tetragonal intermetallic Hf2TiNi [P4/mmm] / r2SCAN / unit-cell edge length a 3.128 Å / lattice parameter c 7.199 Å / theoretical density 10.93 g/cm³ / average nearest-neighbor distance 2.798 Å / minimum nearest-neighbour distance 2.742 Å